Simulation summary

[r2SCAN] trigonal Ra-Cd-Bi compound RaCd₂Bi₂ [P3̄m1]: density of states N(E) averaged over approximately E_F ± 0.2 eV = 0.069 states/eV per atom